Computed values

formula	symmetry	functional	lowest optical-branch frequency at the BZ center (negative for an imaginary mode) [cm⁻¹]
Bi3PdZr2	P-4m2	HISS	48.99